C21H12Cl2N2O3 (P-1, triclinic) by r2SCAN+rVV10 → ΔE_hull 315 meV per atom, crystal binding energy relative to isolated atoms 5.38 eV/atom, density 1.64 g cm⁻³